Computed values

hexagonal Ga₃Ge₂RuY₃ (10-10) surface (P-62m), 6.0 Å thin film
functional: MS-PBEl
work function: 3.18 eV

tetragonal LaSiZr (100) surface (P4/nmm), 10.6 Å thin film
functional: DFT (PBEsol)
work function: 3.16 eV

orthorhombic IrY₃ (100) surface (Pnma), 3.6 Å thin film
functional: r²SCAN+SOC
work function: 2.90 eV

AlCl₆Rh, Ni substitutional on Rh in a sheet, 1 of 4 replaced
functional: r²SCAN+rVV10
work function: 7.22 eV

orthorhombic Ga₂MoTi₃ (100) surface (Cmmm), 6.4 Å thin film
functional: r2SCAN meta-GGA
work function: 4.57 eV

orthorhombic Au₂LaNi (001) surface (Cmcm), 11.2 Å thin film
functional: r2SCAN meta-GGA
work function: 4.40 eV

Sc2RuCo (P4/mmm), (110) surface, 11.1 Å film
functional: optB86b-vdW
work function: 4.13 eV

Mg3La4Sc, (110) film, about 11 Å thick
functional: SOGGA
work function: 2.98 eV